Relaxed structures from a DFT study of these cases:
- tetrakis(dimethylamido)hafnium adsorbed on a full inhibitor layer of aniline (bound by aniline + OH* → C6H6N* + H2O; 3.3 per nm²) on hydroxylated hexagonal La2O3(0001), with 10.0 OH per nm²
- the reaction [C6H5N]H* + Hf(NMe2)4 → [C6H5N]Hf(NMe2)3* + HNMe2 (Hf(NMe2)4 = tetrakis(dimethylamido)hafnium) at a full inhibitor layer of aniline (bound by aniline + OH* → C6H6N* + H2O; 3.3 per nm²) on hydroxylated hexagonal La2O3(0001), with 10.0 OH per nm²
- the reaction O-H* + Hf(NMe2)4 → O-Hf(NMe2)3* + HNMe2 (Hf(NMe2)4 = tetrakis(dimethylamido)hafnium) at a full inhibitor layer of aniline (bound by aniline + OH* → C6H6N* + H2O; 3.3 per nm²) on hydroxylated hexagonal La2O3(0001), with 10.0 OH per nm²
- tetrakis(dimethylamido)hafnium adsorbed on a full inhibitor layer of aniline (bound by aniline + OH* → C6H6N* + H2O; 3.3 per nm²), less one molecule per cell, on hydroxylated hexagonal La2O3(0001), with 10.0 OH per nm²
- the reaction O-H* + Hf(NMe2)4 → O-Hf(NMe2)3* + HNMe2 (Hf(NMe2)4 = tetrakis(dimethylamido)hafnium) at a full inhibitor layer of aniline (bound by aniline + OH* → C6H6N* + H2O; 3.3 per nm²), less one molecule per cell, on hydroxylated hexagonal La2O3(0001), with 10.0 OH per nm²
- the reaction [C6H5N]H* + Hf(NMe2)4 → [C6H5N]Hf(NMe2)3* + HNMe2 (Hf(NMe2)4 = tetrakis(dimethylamido)hafnium) at a full inhibitor layer of aniline (bound by aniline + OH* → C6H6N* + H2O; 3.3 per nm²), less one molecule per cell, on hydroxylated hexagonal La2O3(0001), with 10.0 OH per nm²

They can include metastable forms and reference structures, such as a clean host or a free molecule. Learned potentials proposed many of the starting structures, and made any amorphous part.

A slab (C32H56HfLa36N8O56), relaxed in r2SCAN+rVV10 with the first 45 atoms held:
189
Lattice="11.7859 0 0 -5.893 10.2069 0 0 0 35" pbc="T T F"
O 1.963 1.134 6
O 5.891 1.134 6
O 9.82 1.134 6
O -0.001 4.536 6
O 3.927 4.536 6
O 7.856 4.536 6
O -1.966 7.938 6
O 1.963 7.938 6
O 5.891 7.938 6
La -0.001 2.267 6.603
La 3.928 2.267 6.603
La 7.856 2.267 6.603
La -1.965 5.67 6.603
La 1.963 5.67 6.603
La 5.892 5.67 6.603
La -3.93 9.072 6.603
La -0.001 9.072 6.603
La 3.928 9.072 6.603
O 3.926 0 8.106
O 7.855 0 8.106
O 11.784 0 8.106
O 1.962 3.402 8.106
O 5.891 3.402 8.106
O 9.82 3.402 8.106
O -0.002 6.805 8.106
O 3.926 6.805 8.106
O 7.855 6.805 8.106
La 1.96 1.131 9.585
La 5.888 1.131 9.585
La 9.817 1.131 9.585
La -0.005 4.533 9.585
La 3.924 4.533 9.585
La 7.853 4.533 9.585
La -1.969 7.936 9.585
La 1.96 7.936 9.585
La 5.888 7.936 9.585
O -0.004 2.265 10.241
O 3.924 2.265 10.241
O 7.853 2.265 10.241
O -1.968 5.668 10.241
O 1.96 5.668 10.241
O 5.889 5.668 10.241
O -3.933 9.07 10.241
O -0.004 9.07 10.241
O 3.924 9.07 10.241
O 5.875 1.047 12.028
O 1.881 1.159 12.021
O 9.896 1.173 12.03
O 5.899 7.914 11.952
O 3.96 4.581 12.087
O 7.792 4.57 12.089
O -1.899 7.879 12.116
O 1.927 7.926 12.147
O -0.007 4.55 12.221
La 3.877 2.23 12.664
La 7.869 2.215 12.681
La 2.017 5.644 12.742
La 5.878 5.754 12.716
La -3.956 9.076 12.72
La -0.011 9.082 12.681
La 4.014 9.119 12.705
La 0.001 2.252 12.841
La -2.044 5.626 12.751
O 5.835 2.878 14.135
O 4.038 7.222 14.22
O 6.062 9.898 14.165
O 3.652 0.177 14.334
O 2.392 3.217 14.271
O 9.3 3.225 14.277
O -4.012 7.124 14.315
O 8.115 0.208 14.388
H 5.86 3.689 14.7
O -1.628 5.861 15.131
O 1.636 5.912 15.122
O -0.001 8.709 15.117
O 5.844 5.243 15.321
O -0.023 2.326 15.487
La 5.796 0.852 15.695
La 1.945 1.184 15.697
La 5.883 7.745 15.697
La 2.187 8.126 15.726
La 3.619 4.662 15.775
La 8.092 4.714 15.762
La 9.635 1.457 15.902
La -2.06 7.996 15.95
La -0.008 4.639 16.234
O 4.039 2.385 16.57
O 7.359 2.5 16.56
O 4.337 9.407 16.574
O -4.185 9.175 16.766
O 3.733 6.722 17.095
O -1.96 3.564 17.266
H 4 9.166 17.445
O -1.356 9.889 17.385
H 4.034 2.296 17.534
H 7.353 2.472 17.53
H 0.161 7.761 17.609
N -3.445 6.312 17.7
H -4.116 9.11 17.728
N 1.691 9.797 17.741
N -0.29 6.86 17.764
N 1.968 4.213 17.857
H 0.682 9.652 17.861
H 5.815 5.651 18.043
H -2.466 6.398 17.993
H 3.821 6.872 18.041
H 0.413 2.077 18.107
H 9.537 3.488 18.183
H -1.802 10.13 18.206
H 2.377 5.053 18.27
C 1.359 2.004 18.642
C 7.929 0.523 18.695
C 2.205 3.143 18.674
H 10.065 0.091 18.827
C 6.193 6.324 18.809
C 7.552 6.701 18.756
H 5.905 1.183 19.044
C 0.087 6.47 19.042
C 9.262 0.759 19.118
C 6.948 1.373 19.281
H -1.482 5.006 19.257
H 1.712 7.874 19.26
H 0.964 0.019 19.356
C 1.66 0.853 19.366
C 3.332 3.061 19.529
H 3.981 3.93 19.617
C -0.596 5.433 19.713
C 1.189 7.043 19.724
C 5.362 6.733 19.847
C -3.755 7.489 19.829
H -2.702 7.762 19.841
H 4.329 6.392 19.886
C 9.582 1.807 19.98
C 2.817 0.772 20.134
C 7.278 2.422 20.121
C 3.631 1.902 20.225
H 10.62 1.944 20.269
C 8.609 2.672 20.464
H 6.49 3.052 20.526
H -2.839 10.091 20.703
H 4.519 1.868 20.851
C -0.172 4.967 20.95
C 5.847 7.532 20.877
C 7.194 7.888 20.86
C 1.594 6.576 20.966
H 8.864 3.496 21.118
H -0.72 4.163 21.43
H -1.02 8.422 21.367
H 2.435 7.054 21.461
H 1.048 9.809 21.46
C 0.931 5.522 21.589
H 5.2 7.846 21.687
H -4.193 8.494 21.666
H 5.052 4.617 21.796
H 0.663 1.196 22.206
H 1.748 2.583 22.244
H 3.462 4.003 22.269
C -1.159 8.677 22.43
C 0.8 10.04 22.506
H 1.247 5.163 22.561
H 7.092 0.829 22.721
C 4.453 4.262 22.651
H -2.226 8.623 22.663
N -0.63 9.987 22.745
C 1.276 1.825 22.873
H 7.076 3.778 23.001
H -0.651 7.885 23.002
H 1.336 9.313 23.137
N 5.077 3.141 23.316
H 4.335 5.125 23.327
N 2.256 1.038 23.588
H 0.585 2.338 23.562
Hf 4.287 1.287 23.7
C 6.39 3.5 23.816
H -4.86 9.524 23.77
C 1.616 0.015 24.393
H 6.84 2.668 24.365
H 6.339 4.359 24.503
H -3.536 9.638 24.945
H 0.92 0.448 25.127
H -0.261 9.173 25.393
N 4.824 0.882 25.616
H 4.099 2.776 26.179
C -0.471 9.901 26.178
C 4.541 1.88 26.628
H 0.475 10.127 26.694
H -1.131 9.422 26.919
H 5.455 2.195 27.154
H 3.837 1.508 27.388

A slab (C32H56HfLa36N8O56), relaxed in r2SCAN+rVV10 with the first 45 atoms held:
189
Lattice="11.7859 0 0 -5.893 10.2069 0 0 0 35" pbc="T T F"
O 1.963 1.134 6
O 5.891 1.134 6
O 9.82 1.134 6
O -0.001 4.536 6
O 3.927 4.536 6
O 7.856 4.536 6
O -1.966 7.938 6
O 1.963 7.938 6
O 5.891 7.938 6
La -0.001 2.267 6.603
La 3.928 2.267 6.603
La 7.856 2.267 6.603
La -1.965 5.67 6.603
La 1.963 5.67 6.603
La 5.892 5.67 6.603
La -3.93 9.072 6.603
La -0.001 9.072 6.603
La 3.928 9.072 6.603
O 3.926 0 8.106
O 7.855 0 8.106
O 11.784 0 8.106
O 1.962 3.402 8.106
O 5.891 3.402 8.106
O 9.82 3.402 8.106
O -0.002 6.805 8.106
O 3.926 6.805 8.106
O 7.855 6.805 8.106
La 1.96 1.131 9.585
La 5.888 1.131 9.585
La 9.817 1.131 9.585
La -0.005 4.533 9.585
La 3.924 4.533 9.585
La 7.853 4.533 9.585
La -1.969 7.936 9.585
La 1.96 7.936 9.585
La 5.888 7.936 9.585
O -0.004 2.265 10.241
O 3.924 2.265 10.241
O 7.853 2.265 10.241
O -1.968 5.668 10.241
O 1.96 5.668 10.241
O 5.889 5.668 10.241
O -3.933 9.07 10.241
O -0.004 9.07 10.241
O 3.924 9.07 10.241
O 5.873 1.046 12.028
O 1.883 1.16 12.019
O 9.894 1.173 12.026
O 5.898 7.916 11.953
O 3.961 4.583 12.09
O 7.791 4.569 12.092
O -1.9 7.878 12.119
O -0.004 4.551 12.219
O 1.927 7.925 12.152
La 3.878 2.231 12.665
La 7.868 2.213 12.683
La -2.041 5.623 12.747
La 2.017 5.645 12.744
La 5.88 5.758 12.718
La -3.957 9.077 12.722
La -0.012 9.083 12.686
La 4.014 9.122 12.708
La 0 2.249 12.84
O 5.835 2.874 14.138
O 4.042 7.231 14.232
O -5.724 9.92 14.16
O 3.649 0.167 14.334
O 2.395 3.217 14.273
O 9.31 3.222 14.269
O -4.023 7.123 14.311
O 8.12 0.206 14.387
H 5.856 3.684 14.704
O -1.63 5.865 15.125
O 1.641 5.913 15.131
O 0.004 8.708 15.123
O 5.838 5.238 15.323
O -0.021 2.335 15.494
La 5.796 0.849 15.703
La 1.94 1.183 15.694
La 8.091 4.712 15.748
La 5.883 7.734 15.711
La 2.192 8.126 15.734
La 3.616 4.658 15.784
La 9.642 1.456 15.9
La -2.064 8.001 15.94
La -0.01 4.644 16.237
O 7.364 2.496 16.548
O 4.036 2.381 16.577
O 4.342 9.408 16.588
O -4.186 9.176 16.763
O 3.738 6.72 17.109
O -1.966 3.571 17.254
O -1.363 9.887 17.387
H 4.024 2.288 17.542
H 7.356 2.478 17.519
H 4.004 9.166 17.458
H 0.147 7.753 17.61
N -3.476 6.31 17.683
H -4.115 9.113 17.725
N 1.682 9.799 17.749
N -0.318 6.859 17.765
N 1.962 4.207 17.873
H 0.674 9.646 17.874
H -2.496 6.41 17.969
H 0.403 2.071 18.098
H 5.81 5.577 18.075
H 3.844 6.859 18.054
H 9.53 3.496 18.171
H -1.812 10.125 18.207
H 2.378 5.042 18.289
C 1.344 1.995 18.641
C 7.914 0.539 18.691
C 2.191 3.132 18.685
H 10.051 0.121 18.832
C 6.183 6.26 18.834
C 7.527 6.679 18.752
H 5.888 1.202 19.022
C 0.047 6.468 19.048
C 9.246 0.792 19.11
H 0.938 0.006 19.34
C 6.929 1.396 19.261
H -1.535 5.019 19.253
H 1.684 7.858 19.271
C 1.636 0.839 19.361
C 3.31 3.043 19.551
H 3.959 3.91 19.65
C -0.649 5.439 19.715
C 1.148 7.034 19.735
C -3.781 7.486 19.811
H -2.738 7.795 19.794
H 4.341 6.275 19.949
C 5.364 6.641 19.892
C 9.56 1.857 19.953
C 2.786 0.751 20.14
C 7.253 2.462 20.081
C 3.6 1.88 20.245
H 10.597 2.008 20.237
C 8.581 2.726 20.421
H 6.462 3.102 20.461
H -2.872 10.068 20.708
H 4.475 1.849 20.889
C 5.849 7.453 20.913
C 7.182 7.856 20.865
C -0.241 4.976 20.958
C 1.539 6.569 20.982
H 8.831 3.565 21.059
H -0.046 9.503 21.065
H -0.801 4.18 21.439
H 2.383 7.038 21.48
C 0.859 5.525 21.606
H 5.212 7.743 21.739
H -4.203 8.473 21.662
H 0.336 1.28 21.935
H -1.738 7.879 21.945
H 4.997 4.315 21.996
H 6.302 0.67 22.089
C 0.06 9.842 22.109
H 1.5 2.571 22.227
H 3.302 3.956 22.345
H 1.162 5.17 22.583
H 0.853 9.223 22.556
C 0.873 1.826 22.727
C 4.295 4.021 22.794
N -1.181 9.725 22.842
C -1.601 8.341 22.935
H 6.768 3.074 23.219
H 0.119 2.366 23.321
N 4.678 2.772 23.409
H 6.191 9.519 23.419
N 1.661 0.929 23.546
H 4.285 4.848 23.521
H -0.85 7.731 23.461
H -2.544 8.252 23.483
Hf 3.694 1.015 23.775
C 6.009 2.856 23.987
C -5.062 10.127 24.168
H 6.291 1.911 24.463
H 0.065 0.369 24.818
H 6.076 3.642 24.753
H -4.46 9.454 24.784
H -0.212 9.469 25.454
N 3.992 0.472 25.713
H 2.327 1.601 26.329
C -0.828 9.879 26.258
C 3.142 1.011 26.757
H 5.719 0.259 26.922
H -1.214 9.036 26.852
H 2.688 0.209 27.36
H 3.699 1.661 27.449

A slab (C32H56HfLa36N8O56), relaxed in r2SCAN+rVV10 with the first 45 atoms held:
189
Lattice="11.7859 0 0 -5.893 10.2069 0 0 0 35" pbc="T T F"
O 1.963 1.134 6
O 5.891 1.134 6
O 9.82 1.134 6
O -0.001 4.536 6
O 3.927 4.536 6
O 7.856 4.536 6
O -1.966 7.938 6
O 1.963 7.938 6
O 5.891 7.938 6
La -0.001 2.267 6.603
La 3.928 2.267 6.603
La 7.856 2.267 6.603
La -1.965 5.67 6.603
La 1.963 5.67 6.603
La 5.892 5.67 6.603
La -3.93 9.072 6.603
La -0.001 9.072 6.603
La 3.928 9.072 6.603
O 3.926 0 8.106
O 7.855 0 8.106
O 11.784 0 8.106
O 1.962 3.402 8.106
O 5.891 3.402 8.106
O 9.82 3.402 8.106
O -0.002 6.805 8.106
O 3.926 6.805 8.106
O 7.855 6.805 8.106
La 1.96 1.131 9.585
La 5.888 1.131 9.585
La 9.817 1.131 9.585
La -0.005 4.533 9.585
La 3.924 4.533 9.585
La 7.853 4.533 9.585
La -1.969 7.936 9.585
La 1.96 7.936 9.585
La 5.888 7.936 9.585
O -0.004 2.265 10.241
O 3.924 2.265 10.241
O 7.853 2.265 10.241
O -1.968 5.668 10.241
O 1.96 5.668 10.241
O 5.889 5.668 10.241
O -3.933 9.07 10.241
O -0.004 9.07 10.241
O 3.924 9.07 10.241
O 5.898 7.914 11.949
O 5.874 1.048 12.031
O 1.885 1.161 12.026
O 9.891 1.174 12.029
O 3.964 4.577 12.092
O 7.788 4.566 12.092
O -1.9 7.882 12.12
O -0.004 4.55 12.231
O 1.924 7.928 12.153
La 3.88 2.231 12.668
La 7.869 2.213 12.684
La -2.045 5.626 12.741
La 2.022 5.647 12.739
La 5.88 5.758 12.718
La -3.961 9.077 12.72
La -0.013 9.084 12.687
La 4.017 9.12 12.707
La -0.002 2.246 12.839
O 5.838 2.864 14.154
O 4.042 7.223 14.226
O 6.043 9.887 14.155
O 3.649 0.174 14.345
O 2.398 3.221 14.288
O 9.308 3.23 14.277
O -4.025 7.124 14.307
O 8.126 0.213 14.397
H 5.859 3.68 14.712
O -1.632 5.878 15.108
O 1.644 5.924 15.114
O 0.006 8.721 15.13
O 5.842 5.241 15.325
O -0.023 2.306 15.466
La 5.802 0.855 15.731
La 1.961 1.195 15.709
La 5.882 7.747 15.698
La 2.191 8.129 15.727
La 3.621 4.665 15.785
La 8.094 4.718 15.75
La 9.639 1.454 15.905
La -2.067 8.007 15.934
La -0.008 4.631 16.173
O 4.047 2.396 16.602
O 7.37 2.507 16.582
O 4.331 9.403 16.594
O -4.193 9.18 16.759
O 3.731 6.718 17.118
O -1.943 3.583 17.246
O -1.393 9.891 17.395
H 4.021 9.13 17.465
H 4.024 2.308 17.567
H 7.361 2.49 17.551
H 0.184 7.717 17.567
N -3.416 6.33 17.67
N -0.281 6.828 17.747
H -4.108 9.119 17.719
N 1.653 9.797 17.741
N 1.925 4.187 17.833
H -2.429 6.383 17.945
H 0.652 9.618 17.879
H 0.386 2.035 18.026
H 5.825 5.747 18.021
H 3.786 6.846 18.07
H 9.553 3.514 18.162
H -1.835 10.115 18.222
H 2.317 5.03 18.257
C 1.305 1.977 18.609
H 10.035 0.2 18.744
C 7.878 0.525 18.697
C 2.134 3.127 18.67
C 6.245 6.354 18.821
C 7.614 6.687 18.761
C 0.101 6.462 19.03
C 9.213 0.823 19.075
H 5.839 1.103 19.112
H 1.74 7.855 19.206
C 6.881 1.329 19.321
H -1.477 5.015 19.285
H -4.998 10.201 19.328
C 1.579 0.839 19.363
C 3.212 3.072 19.589
H 3.838 3.954 19.706
C -0.588 5.448 19.729
C 1.213 7.038 19.691
C 9.516 1.885 19.926
H 4.411 6.406 19.946
C 5.455 6.709 19.909
C -3.64 7.389 19.868
H -2.581 7.635 19.868
C 7.194 2.393 20.146
C 2.691 0.785 20.196
H 10.557 2.07 20.173
C 3.482 1.929 20.32
C 8.523 2.706 20.444
H 6.392 2.996 20.562
H -2.986 10.112 20.789
C 1.62 6.601 20.942
H 4.315 1.926 21.015
C -0.167 5.014 20.979
C 5.995 7.407 20.984
C -4.434 7.727 20.953
H -0.795 8.855 21.028
H 8.763 3.546 21.085
H 2.47 7.08 21.419
H -0.724 4.23 21.483
C 0.944 5.575 21.599
H 5.597 0.232 21.656
H 5.382 7.674 21.836
H -3.981 8.249 21.789
C -0.521 9.41 21.94
H 0.225 1.609 22.094
H 5.045 4.006 22.249
H -5.14 10.138 22.249
H 0.41 8.95 22.305
H 1.264 5.242 22.578
H -2.034 7.323 22.595
H 3.376 3.699 22.742
C 0.513 0.83 22.816
N -1.565 9.364 22.946
H 6.843 2.537 23.118
C 4.412 3.676 23.09
H 11.416 0.619 23.439
C -1.762 8.002 23.416
N 4.776 2.354 23.547
N 1.637 1.248 23.615
H 1.041 3.281 23.747
H 4.527 4.434 23.881
H -0.844 7.596 23.868
Hf 3.569 0.756 23.972
C 6.168 2.295 23.952
H -2.555 7.959 24.169
H 6.433 1.288 24.293
C 1.327 2.437 24.391
H 6.392 2.993 24.773
H 2.198 2.765 24.981
H 0.507 2.265 25.103
H -0.219 9.684 25.613
N 3.726 0.207 25.932
C -0.934 9.836 26.427
H 1.808 0.737 26.597
H -1.109 8.853 26.89
C 2.743 0.33 26.985
H 5.443 0.265 27.184
H -3.376 9.561 27.44
H 3.089 0.99 27.796

A slab (C24H32La36N4O56), relaxed in r2SCAN+rVV10 with the first 45 atoms held:
152
Lattice="11.7859 0 0 -5.893 10.2069 0 0 0 30" pbc="T T F"
O 1.963 1.134 6
O 5.891 1.134 6
O 9.82 1.134 6
O -0.001 4.536 6
O 3.927 4.536 6
O 7.856 4.536 6
O -1.966 7.938 6
O 1.963 7.938 6
O 5.891 7.938 6
La -0.001 2.267 6.603
La 3.928 2.267 6.603
La 7.856 2.267 6.603
La -1.965 5.67 6.603
La 1.963 5.67 6.603
La 5.892 5.67 6.603
La -3.93 9.072 6.603
La -0.001 9.072 6.603
La 3.928 9.072 6.603
O 3.926 0 8.106
O 7.855 0 8.106
O 11.784 0 8.106
O 1.962 3.402 8.106
O 5.891 3.402 8.106
O 9.82 3.402 8.106
O -0.002 6.805 8.106
O 3.926 6.805 8.106
O 7.855 6.805 8.106
La 1.96 1.131 9.585
La 5.888 1.131 9.585
La 9.817 1.131 9.585
La -0.005 4.533 9.585
La 3.924 4.533 9.585
La 7.853 4.533 9.585
La -1.969 7.936 9.585
La 1.96 7.936 9.585
La 5.888 7.936 9.585
O -0.004 2.265 10.241
O 3.924 2.265 10.241
O 7.853 2.265 10.241
O -1.968 5.668 10.241
O 1.96 5.668 10.241
O 5.889 5.668 10.241
O -3.933 9.07 10.241
O -0.004 9.07 10.241
O 3.924 9.07 10.241
O 5.897 7.922 11.942
O 5.878 1.041 12.01
O 1.912 1.175 12.048
O 9.872 1.182 12.013
O 3.97 4.576 12.077
O 7.764 4.55 12.096
O -1.912 7.884 12.138
O 1.915 7.909 12.165
O 0.02 4.564 12.282
La 3.92 2.245 12.688
La 7.85 2.207 12.681
La -2.058 5.611 12.715
La 5.873 5.777 12.735
La -3.979 9.082 12.728
La -0.016 9.082 12.698
La 4.01 9.124 12.7
La -0.011 2.228 12.793
La 2.059 5.644 12.795
O 5.985 9.935 14.117
O 5.881 2.744 14.222
O 9.312 3.242 14.253
O -4.091 7.123 14.298
O 4.034 7.289 14.267
O 3.672 0.15 14.36
O 8.195 0.144 14.417
O 2.535 3.282 14.379
H 5.804 3.613 14.691
O -1.722 5.856 15.061
O 0.015 8.673 15.134
O 5.779 5.171 15.24
O 1.687 5.948 15.212
O 0.019 2.337 15.334
La 2.018 1.239 15.671
La 8.036 4.679 15.733
La 5.875 7.774 15.747
La 2.248 8.166 15.738
La 9.721 1.445 15.808
La 5.796 0.783 15.886
La -2.065 7.987 15.874
La -0.046 4.61 16.047
La 3.633 4.661 16.016
O 7.481 2.396 16.56
O -4.202 9.232 16.692
O 4.309 9.481 16.723
O 4.044 2.375 16.772
O -1.955 3.588 17.243
O 3.748 6.78 17.228
H 0.314 7.145 17.444
O -1.726 9.88 17.416
H 7.697 2.386 17.504
N 7.527 6.441 17.547
H -3.737 9.455 17.515
H 0.319 1.816 17.564
H 3.899 2.056 17.673
N -0.58 6.701 17.665
H 4.148 9.378 17.671
H 6.175 4.109 17.78
N 1.239 9.805 17.803
N 1.688 4.079 17.902
H -3.803 7.288 17.879
H 0.92 8.876 18.085
H -1.95 3.663 18.206
H 4.021 6.766 18.152
H -1.198 9.746 18.212
H 1.978 4.915 18.414
C 0.917 1.842 18.472
C 5.981 4.844 18.557
C 6.657 6.087 18.557
C 1.564 3.056 18.812
C 7.829 0.143 18.885
H 6.634 1.93 18.977
C -0.543 6.435 19.024
H -5.539 10.066 19.025
H -2.546 5.654 19.097
C 0.877 0.756 19.34
C 7.53 1.44 19.35
H 3.188 8.64 19.312
H 1.471 7.141 19.354
H 4.589 3.546 19.538
C 5.08 4.514 19.56
C 6.378 6.958 19.636
C 2.974 9.676 19.567
C -1.652 5.856 19.676
H 6.912 7.904 19.688
C 0.59 6.705 19.822
C 2.066 3.127 20.133
C 8.29 2.073 20.326
H 2.475 4.07 20.47
C 9.606 0.092 20.565
C 1.458 0.827 20.596
H 8.022 3.078 20.634
C 4.803 5.399 20.598
C 5.469 6.622 20.626
C 9.356 1.413 20.926
C 2.023 2.042 20.99
C -1.618 5.574 21.034
H 4.511 9.752 21.053
C 0.612 6.422 21.179
H -4.45 10.186 21.27
H 4.111 5.133 21.387
H 5.29 7.315 21.442
H -2.496 5.14 21.502
H 9.965 1.905 21.672
C -0.492 5.849 21.803
H 1.504 6.654 21.753
H 2.434 2.145 21.989
H -0.477 5.629 22.863

A slab (C32H56HfLa36N8O56), relaxed in r2SCAN+rVV10 with the first 45 atoms held:
189
Lattice="11.7859 0 0 -5.893 10.2069 0 0 0 35" pbc="T T F"
O 1.963 1.134 6
O 5.891 1.134 6
O 9.82 1.134 6
O -0.001 4.536 6
O 3.927 4.536 6
O 7.856 4.536 6
O -1.966 7.938 6
O 1.963 7.938 6
O 5.891 7.938 6
La -0.001 2.267 6.603
La 3.928 2.267 6.603
La 7.856 2.267 6.603
La -1.965 5.67 6.603
La 1.963 5.67 6.603
La 5.892 5.67 6.603
La -3.93 9.072 6.603
La -0.001 9.072 6.603
La 3.928 9.072 6.603
O 3.926 0 8.106
O 7.855 0 8.106
O 11.784 0 8.106
O 1.962 3.402 8.106
O 5.891 3.402 8.106
O 9.82 3.402 8.106
O -0.002 6.805 8.106
O 3.926 6.805 8.106
O 7.855 6.805 8.106
La 1.96 1.131 9.585
La 5.888 1.131 9.585
La 9.817 1.131 9.585
La -0.005 4.533 9.585
La 3.924 4.533 9.585
La 7.853 4.533 9.585
La -1.969 7.936 9.585
La 1.96 7.936 9.585
La 5.888 7.936 9.585
O -0.004 2.265 10.241
O 3.924 2.265 10.241
O 7.853 2.265 10.241
O -1.968 5.668 10.241
O 1.96 5.668 10.241
O 5.889 5.668 10.241
O -3.933 9.07 10.241
O -0.004 9.07 10.241
O 3.924 9.07 10.241
O 5.873 1.015 12.044
O 1.907 1.185 12.035
O 9.876 1.179 12.007
O 5.897 7.947 11.964
O 3.971 4.592 12.085
O 7.773 4.583 12.092
O 0.022 4.569 12.202
O -1.927 7.864 12.153
O 1.931 7.878 12.181
La 7.853 2.219 12.645
La 3.916 2.245 12.663
La -2.032 5.58 12.743
La 5.872 5.796 12.749
La -0.009 9.035 12.676
La -3.979 9.102 12.732
La 3.998 9.127 12.725
La -0.023 2.253 12.794
La 2.04 5.609 12.832
O 5.896 2.86 14.16
O 9.281 3.203 14.202
O -5.794 10.119 14.163
O -4.061 7.197 14.348
O 4.083 7.36 14.319
O 3.631 0.113 14.363
O 8.133 0.157 14.389
O 2.633 3.207 14.381
H 5.833 3.731 14.64
O -1.687 5.785 15.132
O -0.025 8.647 15.108
O 1.687 5.847 15.237
O 0.019 2.556 15.348
O 5.811 5.216 15.252
La 5.874 0.809 15.593
La 1.913 1.24 15.625
La 9.788 1.44 15.739
La 8.049 4.599 15.755
La -2.13 7.907 15.807
La 2.208 8.089 15.788
La 5.879 7.689 15.891
La 3.678 4.524 16.037
O 7.469 2.322 16.506
La -0.03 4.719 16.474
O 4.055 2.014 16.781
O -4.041 9.278 16.792
O 4.29 9.452 16.76
O 3.756 6.715 17.117
O -2.014 3.494 17.22
H 0.283 2.08 17.491
H 7.623 2.17 17.455
H 0.174 7.698 17.521
N 7.865 6.344 17.552
N 1.018 9.81 17.616
H 4.009 2.02 17.747
N -0.563 7.015 17.672
H 4.191 9.226 17.694
H -4.028 9.332 17.759
H 0.112 9.363 17.788
N 2.037 4.049 17.901
H 6.629 3.97 18.046
H -3.381 7.072 18.022
H 3.92 6.723 18.073
H 9.632 3.389 18.169
H 2.428 4.847 18.41
C 6.761 6.124 18.377
H 9.227 0.693 18.453
C 0.65 2.14 18.513
C 6.158 4.847 18.483
C 7.109 0.413 18.733
C 1.564 3.157 18.859
C 8.358 0.989 19.031
H -2.179 5.399 19.027
C -0.35 6.53 18.969
C 6.179 7.165 19.124
H 11.163 0.545 19.206
H 6.671 8.131 19.174
C 5.043 4.647 19.287
H 1.495 7.602 19.302
H -2.582 8.988 19.305
H 5.08 0.278 19.429
H 4.653 3.641 19.409
C 0.07 1.331 19.488
C 6.044 0.747 19.594
C -1.265 5.64 19.559
C 0.783 6.895 19.725
H -4.188 9.687 19.767
C 5.059 6.968 19.923
H 3.173 0.399 20.037
C 4.477 5.708 19.995
C 8.524 1.859 20.108
C -3.147 9.58 20.083
C 1.931 3.232 20.216
H 9.515 2.246 20.323
H 2.647 3.981 20.519
H 3.631 5.556 20.65
H 4.76 7.801 20.566
C 6.213 1.611 20.663
C 0.383 1.486 20.826
C 7.452 2.192 20.924
C -1.064 5.165 20.851
C 0.957 6.435 21.021
H -1.15 8.21 20.98
C 1.349 2.423 21.173
H 5.364 1.827 21.304
H -1.795 4.497 21.291
N -3.086 8.969 21.359
H -0.058 0.805 21.545
C 0.036 5.562 21.594
H 1.807 6.78 21.598
H 7.581 2.868 21.759
C -1.717 8.748 21.757
O 5.676 8.939 21.754
H 6.48 5.829 21.945
H -1.162 9.683 21.956
H 8.086 5.109 22.105
H 1.654 2.513 22.209
H 0.173 5.199 22.605
C 7.263 5.588 22.67
H -1.669 8.138 22.664
Hf -4.632 8.733 22.821
H 4.072 7.623 23.221
H 6.859 4.807 23.346
N 7.694 6.763 23.371
H -2.17 6.001 23.867
N 1.623 0.241 24.003
H -0.312 1.051 23.973
H 5.008 6.411 24.115
H 3.286 1.549 24.202
C 4.477 7.361 24.199
H -2.219 10.031 24.176
H 0.958 2.237 24.285
C -3.069 6.45 24.331
C 2.931 0.55 24.521
C 0.652 1.19 24.473
N 5.437 8.394 24.589
H 4.959 9.289 24.595
H 3.666 7.248 24.93
H -2.739 7.351 24.864
H 8.376 5.73 25.099
H 2.964 0.551 25.626
H 0.477 1.13 25.565
H 6.539 7.205 25.894
C 5.991 8.147 25.921
H -5.097 8.947 26.172
H 5.215 8.081 26.694
